Calculated properties

Q: What does r²SCAN give for Cu1 Ru5 Zr6 in Immm, #71?
A: The bare plasma frequency ω_pl is 3.34 eV, the root-mean-square Fermi velocity is 4.40 ×10⁵ m/s, the ρ_0λ product is 21.3 ×10⁻¹⁶ Ω m², the ħω_p,min is 3.05 eV, the max. plasma freq. is 3.62 eV and the resistivity–mean free path product along the best axis is 16.7 ×10⁻¹⁶ Ω m².

Task: estimate the r²SCAN+rVV10 result for Bi1 Ga2 Ge1 in I4̄2d, #122.
Answer: bare plasma frequency ω_pl 4.91 eV, root-mean-square Fermi velocity 7.02 ×10⁵ m/s, ρ_0λ product 16.3 ×10⁻¹⁶ Ω m², ħω_p,min 4.90 eV, max. plasma freq. 4.92 eV and resistivity–mean free path product along the best axis 16.0 ×10⁻¹⁶ Ω m²

Q: What does r²SCAN give for Ge1 Mg2 Ni2 in Immm, #71?
A: The bare plasma frequency ω_pl is 5.47 eV, the root-mean-square Fermi velocity is 7.29 ×10⁵ m/s, the ρ_0λ product is 12.7 ×10⁻¹⁶ Ω m², the ħω_p,min is 3.25 eV, the max. plasma freq. is 8.02 eV and the resistivity–mean free path product along the best axis is 6.30 ×10⁻¹⁶ Ω m².

Q: What does r²SCAN give for V4SnC2As in P-6m2?
A: The bare plasma frequency ω_pl is 3.59 eV, the root-mean-square Fermi velocity is 3.51 ×10⁵ m/s, the ρ_0λ product is 15.1 ×10⁻¹⁶ Ω m², the ħω_p,min is 2.96 eV, the max. plasma freq. is 3.87 eV and the resistivity–mean free path product along the best axis is 12.8 ×10⁻¹⁶ Ω m².

Task: estimate the r²SCAN+rVV10 result for At5 Ba5 Ga1 in C2/m, #12.
Answer: bare plasma frequency ω_pl 0.35 eV, root-mean-square Fermi velocity 1.78 ×10⁵ m/s, ρ_0λ product 779 ×10⁻¹⁶ Ω m², ħω_p,min 0.26 eV, max. plasma freq. 0.43 eV and resistivity–mean free path product along the best axis 575 ×10⁻¹⁶ Ω m²

Q: What does r²SCAN give for In2 La3 Mg1 in P4/mmm, #123?
A: The bare plasma frequency ω_pl is 2.63 eV, the root-mean-square Fermi velocity is 3.45 ×10⁵ m/s, the ρ_0λ product is 29.2 ×10⁻¹⁶ Ω m², the ħω_p,min is 2.48 eV, the max. plasma freq. is 2.70 eV and the resistivity–mean free path product along the best axis is 28.4 ×10⁻¹⁶ Ω m².

Task: estimate the r²SCAN result for Al3 Pd2 Rh1 in P3̄m1, #164.
Answer: bare plasma frequency ω_pl 6.72 eV, root-mean-square Fermi velocity 7.54 ×10⁵ m/s, ρ_0λ product 8.78 ×10⁻¹⁶ Ω m², ħω_p,min 6.70 eV, max. plasma freq. 6.76 eV and resistivity–mean free path product along the best axis 8.78 ×10⁻¹⁶ Ω m²

Task: estimate the r²SCAN result for Pd1 Pt1 Sr2 Zn1 in Imm2, #44.
Answer: bare plasma frequency ω_pl 4.58 eV, root-mean-square Fermi velocity 6.51 ×10⁵ m/s, ρ_0λ product 15.9 ×10⁻¹⁶ Ω m², ħω_p,min 3.79 eV, max. plasma freq. 5.28 eV and resistivity–mean free path product along the best axis 12.6 ×10⁻¹⁶ Ω m²

Task: estimate the r²SCAN result for Au1 Nb2 Ru1 in P4/mmm, #123.
Answer: bare plasma frequency ω_pl 5.61 eV, root-mean-square Fermi velocity 4.79 ×10⁵ m/s, ρ_0λ product 8.26 ×10⁻¹⁶ Ω m², ħω_p,min 4.13 eV, max. plasma freq. 6.22 eV and resistivity–mean free path product along the best axis 6.67 ×10⁻¹⁶ Ω m²

Task: estimate the r²SCAN result for Au1 In4 Pt1 Y2 in Amm2, #38.
Answer: bare plasma frequency ω_pl 3.49 eV, root-mean-square Fermi velocity 6.52 ×10⁵ m/s, ρ_0λ product 27.9 ×10⁻¹⁶ Ω m², ħω_p,min 2.99 eV, max. plasma freq. 4.05 eV and resistivity–mean free path product along the best axis 20.9 ×10⁻¹⁶ Ω m²

Task: estimate the r²SCAN result for Ga1 Rh1 Sc1 Zn1 in F4̄3m, #216.
Answer: bare plasma frequency ω_pl 5.06 eV, root-mean-square Fermi velocity 6.70 ×10⁵ m/s and ρ_0λ product 12.9 ×10⁻¹⁶ Ω m²

Task: estimate the r²SCAN result for Cu4 Ge2 Sr1 in Cmmm, #65.
Answer: bare plasma frequency ω_pl 6.09 eV, root-mean-square Fermi velocity 8.57 ×10⁵ m/s, ρ_0λ product 11.8 ×10⁻¹⁶ Ω m², ħω_p,min 5.60 eV, max. plasma freq. 6.53 eV and resistivity–mean free path product along the best axis 11.1 ×10⁻¹⁶ Ω m²

Q: What does r²SCAN give for Mg1 Ni1 Pt2 in P4/mmm, #123?
A: The bare plasma frequency ω_pl is 2.87 eV, the root-mean-square Fermi velocity is 3.03 ×10⁵ m/s, the ρ_0λ product is 20.6 ×10⁻¹⁶ Ω m², the ħω_p,min is 2.52 eV, the max. plasma freq. is 3.03 eV and the resistivity–mean free path product along the best axis is 19.7 ×10⁻¹⁶ Ω m².

Q: What does r²SCAN give for Au3 Ba8 Pt1 in C222, #21?
A: The bare plasma frequency ω_pl is 2.02 eV, the root-mean-square Fermi velocity is 3.26 ×10⁵ m/s, the ρ_0λ product is 41.3 ×10⁻¹⁶ Ω m², the ħω_p,min is 1.97 eV, the max. plasma freq. is 2.10 eV and the resistivity–mean free path product along the best axis is 40.1 ×10⁻¹⁶ Ω m².

Q: What does r²SCAN+rVV10 give for Ba4 I2 Se1 Te1 in P2/m, #10?
A: The bare plasma frequency ω_pl is 3.11 eV, the root-mean-square Fermi velocity is 5.86 ×10⁵ m/s, the ρ_0λ product is 31.4 ×10⁻¹⁶ Ω m², the ħω_p,min is 3.04 eV, the max. plasma freq. is 3.22 eV and the resistivity–mean free path product along the best axis is 28.8 ×10⁻¹⁶ Ω m².

Q: What does r²SCAN give for Ga2 In3 Mg1 in C2/m, #12?
A: The bare plasma frequency ω_pl is 6.03 eV, the root-mean-square Fermi velocity is 9.34 ×10⁵ m/s, the ρ_0λ product is 13.4 ×10⁻¹⁶ Ω m², the ħω_p,min is 5.45 eV, the max. plasma freq. is 6.41 eV and the resistivity–mean free path product along the best axis is 12.1 ×10⁻¹⁶ Ω m².